Crystal & Symmetry & System & Functional & Remark & Energy relative to the R3m order with 20% unlike pairs [meV/atom] \\
\hline
Al$_5$As$_2$N$_2$P & R3m & R3m ordered phase, 40% dissimilar pairs & SCAN+rVV10 & doubtful: it includes the strain energy of another functional's geometry & 0.296 \\
HgMg$_2$S$_4$Zn & R3m & R3m ordered phase, 40% dissimilar pairs & HSE06 & - & 0.450 \\
MgCdHg2Se4 & R3m & R3m order with 40% unlike pairs & N12 & doubtful: it includes the strain energy of another functional's geometry & 0.537 \\
W2S3Se & R3m & R3m order with 15% unlike pairs & GFN1-xTB (tight binding) & doubtful: it includes the strain energy of another functional's geometry & -9.683 \\
Al$_2$B$_2$GaSb$_5$ & R3m & R3m ordered phase, 10% dissimilar pairs & r2SCAN & - & 1.999 \\
Pb$_4$SSe$_2$Te & R3m & R3m ordered phase, 10% dissimilar pairs & LDA & doubtful: it includes the strain energy of another functional's geometry & 0.878 \\